First-principles data

Crystal  Space group  Method  Remark  Energy of mixing ΔE_mix (reference states: Ga5P4As and Ga5N4As, both in space group Cm) [meV atom⁻¹]
Ga5P2N2As  #8  PBE+D3(BJ)  doubtful: it includes the strain energy of another functional's geometry  73.95